Computed values

With r²SCAN and r²SCAN+rVV10, we obtain for YInSeS (P-6m2) a largest Pockels coefficient of 1.04 pm/V, a largest n3r of 22.7 pm/V and a largest n3r over the permittivity along the field of 0.91 pm/V.
Calculations on MgZrIrIn (F-43m) with r²SCAN yield a largest Pockels coefficient of 1.05 pm/V, a largest n3r of 84.3 pm/V, a largest n3r over the permittivity along the field of 2.37 pm/V and a refractive index of 4.311.
Calculations on MoSe2 (molybdenum diselenide) (P-6m2) with r²SCAN and r²SCAN+rVV10 yield a largest Pockels coefficient of 0.03 pm/V, a largest n3r of 1.85 pm/V and a largest n3r over the permittivity along the field of 0.13 pm/V.
Calculations on ordered LiTa0.25Nb0.75O3 (R3) with r²SCAN yield a largest Pockels coefficient of 27.0 pm/V, a largest n3r of 282 pm/V and a largest n3r over the permittivity along the field of 10.4 pm/V.
Calculations on BaO3PdSr (Imm2) with r²SCAN yield a largest Pockels coefficient of 5.87 pm/V, a largest n3r of 94.2 pm/V and a largest n3r over the permittivity along the field of 7.00 pm/V.
Calculations on BBrO3Pb2 (P321) with r²SCAN yield a largest Pockels coefficient of 3.00 pm/V, a largest n3r of 24.0 pm/V and a largest n3r over the permittivity along the field of 2.21 pm/V.
With r²SCAN, we obtain for chalcopyrite BeN2Sn a largest Pockels coefficient of 1.30 pm/V, a largest n3r of 19.6 pm/V and a largest n3r over the permittivity along the field of 1.72 pm/V.
With r²SCAN, we obtain for Ca2MoO5 (C2) a largest Pockels coefficient of 2.10 pm/V, a largest n3r of 13.9 pm/V and a largest n3r over the permittivity along the field of 1.24 pm/V.
With r²SCAN, we obtain for AsIrS (Pca2_1) a largest Pockels coefficient of 0.26 pm/V, a largest n3r of 13.3 pm/V and a largest n3r over the permittivity along the field of 0.78 pm/V.
With r²SCAN, we obtain for La2Hf2O7 (lanthanum hafnate) (Cmc2_1) a largest Pockels coefficient of 3.20 pm/V, a largest n3r of 29.7 pm/V and a largest n3r over the permittivity along the field of 0.65 pm/V.
With r²SCAN, we obtain for Mg3TeO6 (R3) a largest Pockels coefficient of 0.84 pm/V, a largest n3r of 4.89 pm/V and a largest n3r over the permittivity along the field of 0.54 pm/V.
With r²SCAN, we obtain for Ge2N3Na (Cmc2_1) a largest Pockels coefficient of 0.74 pm/V, a largest n3r of 8.01 pm/V and a largest n3r over the permittivity along the field of 0.84 pm/V.
Calculations on LaScSe6Y2 (R3) with r²SCAN and r²SCAN+rVV10 yield a largest Pockels coefficient of 2.07 pm/V, a largest n3r of 36.8 pm/V and a largest n3r over the permittivity along the field of 2.11 pm/V.
With r²SCAN and r²SCAN+rVV10, we obtain for Ga2SeTe2 (Cc) a largest Pockels coefficient of 9.08 pm/V, a largest n3r of 221 pm/V and a largest n3r over the permittivity along the field of 16.9 pm/V.
Calculations on Cu4P10Sn (R3m) with r²SCAN yield a largest Pockels coefficient of 2.96 pm/V, a largest n3r of 163 pm/V and a largest n3r over the permittivity along the field of 10.3 pm/V.
Calculations on LaO12Y7 (I2_12_12_1) with r²SCAN yield a largest Pockels coefficient of 0.31 pm/V, a largest n3r of 2.29 pm/V and a largest n3r over the permittivity along the field of 0.17 pm/V.
With r²SCAN and r²SCAN+rVV10, we obtain for Ag2MgSe4Si (I-42m) a largest Pockels coefficient of 1.94 pm/V, a largest n3r of 30.8 pm/V and a largest n3r over the permittivity along the field of 3.60 pm/V.
Calculations on ordered Mg0.5Hg0.5Se0.5S0.5 (R3m) with r²SCAN and r²SCAN+rVV10 yield a largest Pockels coefficient of 8.91 pm/V, a largest n3r of 162 pm/V and a largest n3r over the permittivity along the field of 12.1 pm/V.
With r²SCAN, we obtain for GeIO6Rb (P312) a largest Pockels coefficient of 0.55 pm/V, a largest n3r of 3.01 pm/V and a largest n3r over the permittivity along the field of 0.37 pm/V.
With r²SCAN and r²SCAN+rVV10, we obtain for Ag3NbS2Te2 (Cmm2) a largest Pockels coefficient of 1.68 pm/V, a largest n3r of 25.3 pm/V and a largest n3r over the permittivity along the field of 3.68 pm/V.
Calculations on Na2S4O6·2H2O (C2) with r²SCAN yield a largest Pockels coefficient of 2.75 pm/V, a largest n3r of 11.1 pm/V and a largest n3r over the permittivity along the field of 2.11 pm/V.
With r²SCAN, we obtain for GaSbO4 (I41md) a largest Pockels coefficient of 0.45 pm/V, a largest n3r of 4.03 pm/V and a largest n3r over the permittivity along the field of 0.40 pm/V.
With r²SCAN and r²SCAN+rVV10, we obtain for Al2As3In (Cc) a largest Pockels coefficient of 2.00 pm/V, a largest n3r of 55.8 pm/V and a largest n3r over the permittivity along the field of 4.86 pm/V.
With r²SCAN and r²SCAN+rVV10, we obtain for Se4Tl3V (I-43m) a largest Pockels coefficient of 1.86 pm/V, a largest n3r of 46.8 pm/V, a largest n3r over the permittivity along the field of 2.27 pm/V and a refractive index of 2.931.